GaSbNP [P3m1, #156]
functional: hybrid DFT (HSE06)
wavenumber of the lowest-lying optical phonon at the Brillouin zone centre (negative if imaginary): 39.29 cm⁻¹

Cu2ZrSTe2 [C2/m, #12]
functional: PET-OMat-S (machine-learned potential)
remark: without LO-TO splitting
highest Γ-point phonon frequency: 299 cm⁻¹

MgZn3Se4 [P-43m, #215]
functional: DFT (PBEsol)
formation energy from the elements: -0.79 eV atom⁻¹

SrLaNi2N2 [P-4m2, #115]
functional: PET-OMat-S (machine-learned potential)
elastic tensor component C44: 31.45 GPa
Hill-averaged Poisson ratio: 0.326
longitudinal sound speed in the polycrystalline material: 5.032 km/s
aggregate shear-wave velocity VS: 2.558 km/s
θD^el: 333.1 K